Calculated properties

crystal & space group & method & result \\
\hline
BaNiZn2Ga & P4/mmm, No. 123 & r²SCAN & gallium 4s occupation number per atom 1.6; DOS-weighted average of E − EF over occupied Ga 4s states -6.23 eV; gallium 4p occupation number per atom 2.9; DOS-weighted average of E − EF over occupied Ga 4p states -2.49 eV \\
D022 VAl3 & - & r²SCAN & vanadium 3d occupation number per atom 4.2; DOS-weighted average of E − EF over occupied V 3d states -1.50 eV; aluminum 3p occupation number per atom 2.2; DOS-weighted average of E − EF over occupied Al 3p states -4.06 eV \\
Ba7In2P2 & Cmmm & r²SCAN & barium 5p occupation number per atom 6.0; DOS-weighted average of E − EF over occupied Ba 5p states -14.49 eV; indium 5s occupation number per atom 1.5; DOS-weighted average of E − EF over occupied In 5s states -5.10 eV; indium 5p occupation number per atom 3.0; DOS-weighted average of E − EF over occupied In 5p states -1.10 eV \\
C28H28N2NiO2S4 & P-1, No. 2 & r2SCAN+rVV10 & nitrogen 2p occupation number per atom 3.4; occupied N 2p band center relative to the valence band maximum -5.65 eV; hydrogen 1s occupation number per atom 0.7; occupied H 1s band center relative to the valence band maximum -6.61 eV; nickel 3d occupation number per atom 8.4; occupied Ni 3d band center relative to the valence band maximum -2.08 eV \\
HgZnO2 & Pna21, No. 33 & r²SCAN & mercury 5d occupation number per atom 9.7; occupied Hg 5d band center relative to the valence band maximum -5.66 eV; zinc 3d occupation number per atom 9.9; occupied Zn 3d band center relative to the valence band maximum -4.25 eV; oxygen 2p occupation number per atom 5.3; occupied O 2p band center relative to the valence band maximum -2.42 eV \\
AcTc2O8I & P-3m1, No. 164 & r²SCAN & actinium 6d occupation number per atom 1.1; occupied Ac 6d band center relative to the valence band maximum -3.84 eV; actinium 5f occupation number per atom 0.4; occupied Ac 5f band center relative to the valence band maximum -3.13 eV; technetium 4d occupation number per atom 4.2; occupied Tc 4d band center relative to the valence band maximum -5.90 eV \\
Hf2ZrAgN & P4/mmm, No. 123 & r²SCAN & hafnium 5d occupation number per atom 2.9; DOS-weighted average of E − EF over occupied Hf 5d states -2.40 eV; zirconium 4d occupation number per atom 2.9; DOS-weighted average of E − EF over occupied Zr 4d states -2.27 eV; silver 4d occupation number per atom 9.6; DOS-weighted average of E − EF over occupied Ag 4d states -5.17 eV \\
Tl2BaThI8 & P2/m, No. 10 & r2SCAN+rVV10 & thorium 5f occupation number per atom 0.6; occupied Th 5f band center relative to the valence band maximum -1.43 eV; iodine 5p occupation number per atom 5.3; occupied I 5p band center relative to the valence band maximum -1.63 eV \\
Rb2Tl3GaBr6 & C2/m, No. 12 & r2SCAN+rVV10 & rubidium 4p occupation number per atom 6.0; occupied Rb 4p band center relative to the valence band maximum -10.00 eV; thallium 6s occupation number per atom 2.0; occupied Tl 6s band center relative to the valence band maximum -3.86 eV; thallium 6p occupation number per atom 0.8; gallium 4s occupation number per atom 1.9 \\
C32H36Cl2N4O4Ru & P-1, No. 2 & r2SCAN+rVV10 & carbon 2p occupation number per atom 2.7; occupied C 2p band center relative to the valence band maximum -5.89 eV; oxygen 2p occupation number per atom 4.6; occupied O 2p band center relative to the valence band maximum -5.15 eV; chlorine 3p occupation number per atom 5.5; occupied Cl 3p band center relative to the valence band maximum -2.96 eV \\
Na6OSI2 & Fm-3m & r²SCAN & oxygen 2p occupation number per atom 5.4; occupied O 2p band center relative to the valence band maximum -0.35 eV; sulfur 3p occupation number per atom 5.4; occupied S 3p band center relative to the valence band maximum -0.25 eV; iodine 5p occupation number per atom 5.6; occupied I 5p band center relative to the valence band maximum -2.25 eV \\
FeAsP & P2/m, No. 10 & r²SCAN & iron 3d occupation number per atom 7.0; occupied Fe 3d band center relative to the valence band maximum -1.59 eV; arsenic 4s occupation number per atom 1.6; occupied As 4s band center relative to the valence band maximum -10.96 eV; arsenic 4p occupation number per atom 3.4; occupied As 4p band center relative to the valence band maximum -3.70 eV \\
Ce6PuCoSn2 & Fm-3m, No. 225 & r²SCAN & tin 5p occupation number per atom 2.8; DOS-weighted average of E − EF over occupied Sn 5p states -1.40 eV \\
V2Rh3Ge & Cmmm, No. 65 & r²SCAN & germanium 4p occupation number per atom 2.8; DOS-weighted average of E − EF over occupied Ge 4p states -4.80 eV \\
La2Ag2Au & Amm2, No. 38 & r²SCAN & gold 5d occupation number per atom 9.6; DOS-weighted average of E − EF over occupied Au 5d states -5.02 eV \\
Cr4ZnGeC2 & P-6m2 & r²SCAN & germanium 4p occupation number per atom 2.8; DOS-weighted average of E − EF over occupied Ge 4p states -3.91 eV; carbon 2p occupation number per atom 3.4; DOS-weighted average of E − EF over occupied C 2p states -4.60 eV \\